r2SCAN run on CrSi2-type niobium digermanide (remark: without LO-TO splitting) finished: highest-frequency Γ mode without LO–TO splitting = 260 cm⁻¹
r2SCAN + SOC run on Nb3ZrO6 (#148), negative charge carriers (e⁻) (remark: The undoped crystal's own electrons and holes change the coefficient by 10 μV/K or more up to 10¹⁸ per cm³ at 900 K, and the second set's often at heavier doping and lower temperature too. Those values hang on the gap, and on giving electrons and holes the same relaxation time. r2SCAN usually makes a gap too narrow. HSE06 gives these bands a gap of 1.93 eV) finished: peak τ-scaled power factor σS²/τ at 300 K = 12 ×10¹⁰ W/(m K² s), peak τ-scaled power factor σS²/τ at 600 K = 12 ×10¹⁰ W/(m K² s), peak τ-scaled power factor σS²/τ at 900 K = 9.7 ×10¹⁰ W/(m K² s)
r2SCAN+rVV10 run on IrSbS4 (#12) finished: S rms displacement from equilibrium along a, ⟨u_a²⟩^(1/2), at 298 K = 0.090 angstrom, root mean square displacement (RMSD) of S along the crystallographic b axis at 298 K = 0.076 angstrom, r.m.s. amplitude of thermal vibration of S along the c-axis at T = 298 K = 0.079 angstrom
HSE06 + SOC run on In2SrN2 (#194) finished: undoped Seebeck coefficient at 600 K in the density-of-states scattering model = -920 μV K⁻¹, undoped Seebeck coefficient at 900 K in the density-of-states scattering model = -616 μV K⁻¹
HSE06 + SOC run on SnHfSr2O6 (#14), negative charge carriers (e⁻) finished: S (600 K, doping 1e+18 cm⁻³) = -469 μV K⁻¹, S (600 K, doping 1e+19 cm⁻³) = -275 μV K⁻¹, S (600 K, doping 1e+20 cm⁻³) = -121 μV K⁻¹, S (600 K, doping 1e+21 cm⁻³) = -66 μV K⁻¹
r2SCAN run on Na3VO4·3H2O (#146) finished: Fröhlich coupling constant α for electrons = 9.71, hole Fröhlich coupling constant = 12.5, average LO phonon energy = 59 meV
r2SCAN + SOC run on 3R-MoSe2 (R3m), holes (remark: The undoped crystal's own electrons and holes change the coefficient by 10 μV/K or more up to 10¹⁸ per cm³ at 900 K, and the second set's often at heavier doping and lower temperature too. Those values hang on the gap, and on giving electrons and holes the same relaxation time. r2SCAN usually makes a gap too narrow. HSE06 gives these bands a gap of 1.37 eV) finished: S (600 K, doping 1e+18 cm⁻³) = 576 μV K⁻¹, S (600 K, doping 1e+19 cm⁻³) = 380 μV K⁻¹, S (600 K, doping 1e+20 cm⁻³) = 193 μV K⁻¹, S (600 K, doping 1e+21 cm⁻³) = 82 μV K⁻¹
r2SCAN+U run on Ti2Mn2LaSr3O12 (#166) (remark: has imaginary modes) finished: phonon ω_min (imaginary modes negative) = -234 cm⁻¹, maximum phonon wavenumber = 839 cm⁻¹, highest long-wavelength LO phonon frequency ω_LO = 836 cm⁻¹
r2SCAN+U run on Ni2MgO3 (#71) finished: magnetic moment per atom = 0.00 μ_B/atom
r2SCAN run on RhMn2Se4 (#8), temp. 600 K (remark: metallic, and in good metals electrons carry most of the heat; the lattice part leaves out scattering by electrons, so may be too high) finished: lattice contribution to the thermal conductivity = 0.97 W/(m K), κ_L (isotopically pure) = 0.97 W/(m K), lattice thermal conductivity at a crystallite size of 100 nm = 0.88 W/(m K), phonon thermal diffusivity = 0.47 mm²/s, constant-volume volumetric heat capacity ρc_v = 2.04 MJ/(m³ K), heat-capacity-weighted anharmonic linewidth (% of frequency) = 6.4
r2SCAN run on WMg3N4 (#31) finished: one-dimensional rms displacement of Mg atoms at 298 K = 0.076 angstrom, one-dimensional rms displacement of W atoms at 298 K = 0.056 angstrom, one-dimensional rms displacement of N atoms at 298 K = 0.074 angstrom
r2SCAN run on half-Heusler SnIrNb, temp. 300 K finished: cutoff frequency for 50% of the phonon heat transport in 100 nm grains = 91 cm⁻¹, cutoff frequency for 90% of the phonon heat transport in 100 nm grains = 186 cm⁻¹